Simulation summary

compound & symmetry & theory & V/N [Å3/atom] \\
\hline
PdPt$_{5}$Ga$_{2}$ & No. 55 & r2SCAN meta-GGA & 14.9 \\
Ni$_{5}$Ir$_{4}$Si$_{4}$ & No. 87 & r2SCAN meta-GGA & 12.0 \\
Sr$_{3}$Pd$_{3}$Al$_{2}$ & No. 62 & r2SCAN meta-GGA & 25.1 \\
Zr$_{4}$AlC$_{2}$Sb & No. 187 & r2SCAN meta-GGA & 17.7 \\
Sr2Cd(BO3)2 & C2/m & r2SCAN meta-GGA & 12.4 \\
EuPdIn$_{4}$ & No. 63 & r2SCAN meta-GGA & 23.9 \\
TiPtCu$_{2}$Zn & No. 11 & r2SCAN meta-GGA & 13.6 \\
La$_{2}$Rh$_{3}$IrP$_{4}$ & No. 115 & r2SCAN meta-GGA & 16.9 \\
Y$_{2}$Zn$_{3}$Al & No. 69 & r2SCAN meta-GGA & 20.4 \\
Na$_{3}$Cr$_{2}$ZrS$_{6}$ & No. 12 & r2SCAN meta-GGA & 19.0 \\
NdPt$_{4}$Ge$_{12}$ & No. 204 & r2SCAN meta-GGA & 19.0 \\
Li$_{4}$CaBi$_{2}$ & No. 166 & r2SCAN meta-GGA & 23.2 \\
Ba$_{2}$AlUO$_{6}$ & No. 225 & r2SCAN+U & 14.0 \\
CaMg13 & Fm-3c & r2SCAN meta-GGA & 25.3 \\
RaMn$_{2}$O(PO$_{4}$)$_{2}$ & No. 5 & r2SCAN+U & 13.6 \\
Cs$_{2}$SrMgAs$_{2}$ & No. 115 & r2SCAN+rVV10 & 35.3 \\
Rb$_{2}$CdSiS$_{4}$ & No. 70 & r2SCAN+rVV10 & 29.2 \\
Sr$_{3}$HgBr$_{8}$ & No. 166 & r2SCAN+rVV10 & 34.6 \\
Zr$_{6}$AlSb$_{2}$ & No. 189 & r2SCAN meta-GGA & 22.3 \\
La$_{6}$CoGa$_{3}$ & No. 14 & r2SCAN meta-GGA & 27.9 \\
MgNi$_{4}$Au & No. 216 & r2SCAN meta-GGA & 12.7 \\
La$_{2}$Ni$_{2}$Cu$_{3}$ & No. 12 & r2SCAN meta-GGA & 17.6 \\
La$_{5}$Cu$_{2}$Zn & No. 140 & r2SCAN meta-GGA & 27.8 \\
Mg$_{2}$CrI$_{6}$ & No. 12 & r2SCAN+U+rVV10 & 34.0 \\